Q: What does mBEEF give for CuSi2P3 (Imm2) (-2% biaxial strain parallel to (100))?
A: The average volume per atom is 17.2 Å³ per atom.

Task: estimate the PBE0 result for Al5P2AsBi2 (C2).
Answer: average volume per atom 24.9 Å³ per atom

Task: estimate the LDA result for SnLi2Na2O4 (C2/m).
Answer: average volume per atom 11.6 Å³ per atom

Task: estimate the WC result for Pd6GeSi2 (P-62m).
Answer: average volume per atom 14.3 Å³ per atom